polar orthorhombic hafnium oxide (Pca21), F replacing O, on the O site with 3 Hf neighbours at a mean 2.10 Å, net spin 1 μB at charge 0 and 0 μB at charge -1, in a metastable form at charge 0 by HISS (remark: one charge is never the lowest (negative U); such values missed their lab check) => emission bandwidth at 0 K for hole capture by a center of charge -1 0.49 eV